Compound	Symmetry	System	Method	Result
Rh5Ta3	Cmmm, No. 65	biaxially strained by +0.8% in the (001) plane	MACE-MPA-0 (machine-learned potential)	total energy per atom referenced to zero strain 1.602 meV atom⁻¹; half-trace of the in-plane stress tensor (compression negative) 2.051 GPa
hexagonal CW	P-6m2, No. 187	+6.75% shear deformation between [0001] and [11-20]	MACE-MPA-0 (machine-learned potential)	total energy per atom referenced to zero strain 33.10 meV atom⁻¹; shear stress τ 14.98 GPa
F6NiSr	R-3m, No. 166	-4.5% (11-20) biaxial strain, out-of-plane dimension fixed	r2SCAN+rVV10	total energy per atom referenced to zero strain 33.24 meV atom⁻¹; half-trace of the in-plane stress tensor (compression negative) -11.54 GPa
AlB2N3	I-4m2	+0.5% biaxial strain in the (001) plane	LDA	total energy per atom referenced to zero strain 0.722 meV atom⁻¹; half-trace of the in-plane stress tensor (compression negative) 3.183 GPa
F3O3Rb3W	R3, No. 146	+1.5% shear deformation between [1-100] and [11-20]	PET-MAD-S 1.6 (machine-learned potential)	total energy per atom referenced to zero strain 0.115 meV atom⁻¹; shear stress τ 0.145 GPa
B3 BeS	-	biaxially strained by +1% in the (111) plane	PBEsol	total energy per atom referenced to zero strain 1.773 meV atom⁻¹; half-trace of the in-plane stress tensor (compression negative) 2.250 GPa
ordered Cd0.25Zn0.75S	Amm2, No. 38	biaxially strained by -1.6% in the (001) plane	LDA	total energy per atom referenced to zero strain 2.964 meV atom⁻¹; half-trace of the in-plane stress tensor (compression negative) -1.409 GPa
Al7As3P2Sb2	R3m, No. 160	+3% (10-10) biaxial strain, out-of-plane dimension fixed	PBEsol	total energy per atom referenced to zero strain 20.87 meV atom⁻¹; half-trace of the in-plane stress tensor (compression negative) 4.391 GPa